DFT results

The reaction MoOCl3* + H2 → MoHCl3(OH)* on amorphous SiO2 with 4.1 OH per nm², carrying the product of O-H* + MoOCl4 → O-MoOCl3* + HCl (1.45 nm² cell, gas at 10 Pa) was studied in transition-state theory on ωB97M-V//r2SCAN+rVV10 (remark: not checked against measurements; one patch of a glass that a learned potential made; the product can fall back, so it assumes a further step that takes 1 s; the slab has a lower form; with estimated vibrations), where its log₁₀ of the net reaction rate per surface site (s⁻¹) at 150 °C, side reactions ignored equals -25.2, its log₁₀ of the net reaction rate per surface site (s⁻¹) at 250 °C, side reactions ignored equals -21.1, its log₁₀ of the net reaction rate per surface site (s⁻¹) at 350 °C, side reactions ignored equals -19.5 and its log₁₀ of the net reaction rate per surface site (s⁻¹) at 450 °C, side reactions ignored equals -18.4.

The reaction O-H* + HfI4 → O-HfI3* + HI at a full inhibitor layer of acetylacetone (enol) (bound by Hacac + OH* → C5H7O2* + H2O; 3.3 per nm²) on amorphous HfO2 with 6.7 OH per nm² (1.19 nm² cell, gas at 10 Pa) was studied in transition-state theory on HSE06-D3(BJ)//r2SCAN+rVV10 (remark: not checked against measurements; a surface atom is drawn up, over an unknown barrier; an unconfirmed saddle; one patch of a glass that a learned potential made; with estimated vibrations), where its log₁₀ of the net reaction rate per surface site (s⁻¹) at 150 °C, side reactions ignored equals -4.5, its log₁₀ of the net reaction rate per surface site (s⁻¹) at 250 °C, side reactions ignored equals -3.9 and its log₁₀ of the net reaction rate per surface site (s⁻¹) at 350 °C, side reactions ignored equals -3.5.

Within transition-state theory on r2SCAN+rVV10, the reaction C3H9OSi* + H2 → C3H10OSi + H* at a full inhibitor layer of chlorotrimethylsilane (bound by SiMe3Cl + H* → SiC3H9* + HCl; 2.7 per nm²) on a-Al2O3 (7.2 OH/nm²) (at a gas pressure of 10 Pa, in a 1.11 nm² simulation cell) (remark: this method missed its lab check on layers' densities and losses; one patch of a glass that a learned potential made; other bonds change too; the slab has a lower form) is found to have a log₁₀ of the net reaction rate per surface site (s⁻¹) at 150 °C, side reactions ignored of -19.6, a log₁₀ of the net reaction rate per surface site (s⁻¹) at 250 °C, side reactions ignored of -14.4, a log₁₀ of the net reaction rate per surface site (s⁻¹) at 350 °C, side reactions ignored of -11.3 and a log₁₀ of the net reaction rate per surface site (s⁻¹) at 450 °C, side reactions ignored of -9.3.

The reaction Ru(tmm)(CO)3 → Ru(tmm)(CO)2* + CO (Ru(tmm)(CO)3 = tricarbonyl(trimethylenemethane)ruthenium) at a full inhibitor layer of acetylacetone (enol) (bound by Hacac + NH2* → C5H7O2* + NH3; 3.4 per nm²), less one molecule per cell, on amorphous Si3N4 with 4.3×10¹⁴ cm⁻² NH2 and 4.3×10¹⁴ cm⁻² NH (at a gas pressure of 10 Pa, in a 1.16 nm² simulation cell) was studied in transition-state theory on optB88-vdW//r2SCAN+rVV10 (remark: not checked against measurements; from a constrained structure, not a true saddle; its edge-sharing tetrahedra may be unusually reactive; one patch of a glass that a learned potential made; the slab has a lower form; with estimated vibrations), where its log₁₀ of the net reaction rate per surface site (s⁻¹) at 150 °C, side reactions ignored equals -12.4, its log₁₀ of the net reaction rate per surface site (s⁻¹) at 250 °C, side reactions ignored equals -9.9 and its log₁₀ of the net reaction rate per surface site (s⁻¹) at 350 °C, side reactions ignored equals -8.3.

The reaction O-H* + Ru(EtCp)2 → O-Ru(EtCp)* + EtCpH (Ru(EtCp)2 = bis(ethylcyclopentadienyl)ruthenium) at a full inhibitor layer of trimethoxy(propyl)silane (bound by Si(nPr)(OMe)3 + H* → SiC5H13O2* + CH4O; 2.0 per nm²), less one molecule per cell, on amorphous TiO2 with 4.1 OH per nm² (1.46 nm² cell, gas at 10 Pa) was studied in transition-state theory on r2SCAN+rVV10 (remark: not checked against measurements; one patch of a glass that a learned potential made; the product can fall back, so it assumes a further step that takes 1 s; with estimated vibrations), where its log₁₀ of the net reaction rate per surface site (s⁻¹) at 150 °C, side reactions ignored equals -15.0, its log₁₀ of the net reaction rate per surface site (s⁻¹) at 250 °C, side reactions ignored equals -12.6 and its log₁₀ of the net reaction rate per surface site (s⁻¹) at 350 °C, side reactions ignored equals -10.0.

The reaction O-H* + MoOF4 → O-MoOF3* + HF on TiN(111) surface with a full O monolayer at bulk-continuation N sites, one in three O present as O-H (at a gas pressure of 10 Pa, in a 0.93 nm² simulation cell) was studied in transition-state theory on optB88-vdW//r2SCAN+rVV10 (remark: r2SCAN+rVV10 missed its lab check on sticking probabilities; crowded by its periodic images; the adsorbed molecule is an ion; with estimated vibrations), where its log₁₀ of the net reaction rate per surface site (s⁻¹) at 150 °C, side reactions ignored equals 4.3, its log₁₀ of the net reaction rate per surface site (s⁻¹) at 250 °C, side reactions ignored equals 4.2, its log₁₀ of the net reaction rate per surface site (s⁻¹) at 350 °C, side reactions ignored equals 4.2 and its log₁₀ of the net reaction rate per surface site (s⁻¹) at 450 °C, side reactions ignored equals 4.2.

Within transition-state theory on optB88-vdW//r2SCAN+rVV10, the reaction Mo(MeCp)(CO)2(NO) → O* + C8H7MoNO2* (Mo(MeCp)(CO)2(NO) = dicarbonyl(methylcyclopentadienyl)(nitrosyl)molybdenum) at a full inhibitor layer of bis(dimethylamino)dimethylsilane (bound by SiMe2(NMe2)2 → SiC4H12N* + C2H6N*; 1.3 per nm²) on clean tungsten (110) surface (at a gas pressure of 10 Pa, in a 1.48 nm² simulation cell) (remark: not checked against measurements; a spectator ligand has slipped on or left its metal; an unconfirmed saddle; the inhibitors move aside, over an unknown barrier; with estimated vibrations) is found to have a log₁₀ of the net reaction rate per surface site (s⁻¹) at 150 °C, side reactions ignored of 2.5, a log₁₀ of the net reaction rate per surface site (s⁻¹) at 250 °C, side reactions ignored of 1.0 and a log₁₀ of the net reaction rate per surface site (s⁻¹) at 350 °C, side reactions ignored of 0.1.

The reaction [C4H9S]* + Hf(OtBu)4 → OtBu* + [C4H9S]Hf(OtBu)3* (Hf(OtBu)4 = tetrakis(tert-butoxo)hafnium) at a full inhibitor layer of butanethiol (bound by BuSH → C4H9S* + ½ H2; 6.1 per nm²) on clean copper (111) surface (at a gas pressure of 10 Pa, in a 1.48 nm² simulation cell) was studied in transition-state theory on rev-vdW-DF2//r2SCAN+rVV10 (remark: not checked against measurements; a higher saddle may lie on the way; a product has no bond to the surface, and might desorb; a surface atom is drawn up, over an unknown barrier; an inhibitor lifts off the surface, over an unknown barrier; an unconfirmed saddle; the product can fall back, so it assumes a further step that takes 1 s; with estimated vibrations), where its log₁₀ of the net reaction rate per surface site (s⁻¹) at 150 °C, side reactions ignored equals -40.0, its log₁₀ of the net reaction rate per surface site (s⁻¹) at 250 °C, side reactions ignored equals -35.4 and its log₁₀ of the net reaction rate per surface site (s⁻¹) at 350 °C, side reactions ignored equals -32.3.

The reaction Hf(NMe2)4 → C8H23HfN4* + H* (by C-H scission; Hf(NMe2)4 = tetrakis(dimethylamido)hafnium) at a full inhibitor layer of benzotriazole (bound by benzotriazole → C6H5N3*; 1.9 per nm²), less one molecule per cell, on bare Ru(0001) (1.57 nm² cell, gas at 10 Pa) was studied in transition-state theory on rev-vdW-DF2//r2SCAN+rVV10 (remark: not checked against measurements; with estimated vibrations), where its log₁₀ of the net reaction rate per surface site (s⁻¹) at 150 °C, side reactions ignored equals 4.1, its log₁₀ of the net reaction rate per surface site (s⁻¹) at 250 °C, side reactions ignored equals 4.1 and its log₁₀ of the net reaction rate per surface site (s⁻¹) at 350 °C, side reactions ignored equals 4.0.

Within transition-state theory on rev-vdW-DF2//r2SCAN+rVV10, the reaction O-H* + MoO2Cl2 → O-MoO2Cl* + HCl at a full inhibitor layer of trimethoxy(propyl)silane (bound by Si(nPr)(OMe)3 + H* → SiC5H13O2* + CH4O; 2.3 per nm²), less one molecule per cell, on hydroxylated m-ZrO2(-111) with 4.5 bridging OH/nm² (at a gas pressure of 10 Pa, in a 1.33 nm² simulation cell) (remark: not checked against measurements; an unconfirmed saddle; with estimated vibrations) is found to have a log₁₀ of the net reaction rate per surface site (s⁻¹) at 250 °C, side reactions ignored of 4.2, a log₁₀ of the net reaction rate per surface site (s⁻¹) at 400 °C, side reactions ignored of 4.2 and a log₁₀ of the net reaction rate per surface site (s⁻¹) at 550 °C, side reactions ignored of 4.1.

Within transition-state theory on rev-vdW-DF2//r2SCAN+rVV10, the reaction [O]* + Mo(NMe2)4 → NMe2* + [O]Mo(NMe2)3 (Mo(NMe2)4 = tetrakis(dimethylamido)molybdenum) at a full inhibitor layer of acetic acid (bound by AcOH → C2H3O* + O* + ½ H2; 3.9 per nm²) on clean molybdenum (110) surface (at a gas pressure of 10 Pa, in a 1.54 nm² simulation cell) (remark: not checked against measurements; from a constrained structure, not a true saddle; the adsorbed precursor is ionized, so this holds only at about one per cell; the true top may be higher; with estimated vibrations) is found to have a log₁₀ of the net reaction rate per surface site (s⁻¹) at 150 °C, side reactions ignored of -14.2, a log₁₀ of the net reaction rate per surface site (s⁻¹) at 250 °C, side reactions ignored of -12.5 and a log₁₀ of the net reaction rate per surface site (s⁻¹) at 350 °C, side reactions ignored of -11.3.

The reaction MoCl5 → MoCl4* + Cl* at a full inhibitor layer of aniline (bound by aniline + OH* → C6H6N* + H2O; 3.9 per nm²), less one molecule per cell, on a-Ta2O5 (4.7 OH/nm²) (at a gas pressure of 10 Pa, in a 1.27 nm² simulation cell) was studied in transition-state theory on rev-vdW-DF2//r2SCAN+rVV10 (remark: not checked against measurements; a product has no bond to the surface, and might desorb; an unconfirmed saddle; one patch of a glass that a learned potential made; the adsorbed precursor is ionized, so this holds only at about one per cell; the product can fall back, so it assumes a further step that takes 1 s; the slab has a lower form; with estimated vibrations), where its log₁₀ of the net reaction rate per surface site (s⁻¹) at 250 °C, side reactions ignored equals -7.3, its log₁₀ of the net reaction rate per surface site (s⁻¹) at 400 °C, side reactions ignored equals -8.6 and its log₁₀ of the net reaction rate per surface site (s⁻¹) at 550 °C, side reactions ignored equals -9.4.

Within transition-state theory on optB88-vdW//r2SCAN+rVV10, the reaction Hacac → C5H7O2* + H* (by C-H scission, with further changes of bonds; Hacac = acetylacetone (enol)) on bare C54-TiSi2(001) (1.57 nm² cell, gas at 10 Pa) (remark: r2SCAN+rVV10 missed its lab check on sticking probabilities; assumes that the H is carried off; other bonds change too; the slab has a lower form; with estimated vibrations) is found to have a log₁₀ of the net reaction rate per surface site (s⁻¹) at 150 °C, side reactions ignored of -3.8, a log₁₀ of the net reaction rate per surface site (s⁻¹) at 250 °C, side reactions ignored of -0.8, a log₁₀ of the net reaction rate per surface site (s⁻¹) at 350 °C, side reactions ignored of 1.2 and a log₁₀ of the net reaction rate per surface site (s⁻¹) at 450 °C, side reactions ignored of 2.7.